Computed values

Task: estimate the r²SCAN result for K2AgF4 in Cmce.
Answer: ⟨V_Bader⟩(K) 19.9 Å³, ⟨V_Bader⟩(Ag) 14.2 Å³ and ⟨V_Bader⟩(F) 16.3 Å³

Task: estimate the r²SCAN result for K3Bi2PaO9 in No. 164.
Answer: 3p orbital population per K atom (occupied states) 6.0, occupied K 3p band center relative to the valence band maximum -11.36 eV, 6s orbital population per Bi atom (occupied states) 1.0, occupied Bi 6s band center relative to the valence band maximum -8.57 eV, 6p orbital population per Bi atom (occupied states) 1.1 and occupied Bi 6p band center relative to the valence band maximum -3.86 eV

Q: What does r²SCAN give for BaRh2B2 in No. 70?
A: The minimum rhodium–boron bond distance d_min is 2.13 Å and the minimum barium–rhodium bond distance d_min is 3.12 Å.

Task: estimate the r²SCAN+rVV10 result for K2PbNpCl8 in No. 10.
Answer: average volume per atom 28 Å^3/atom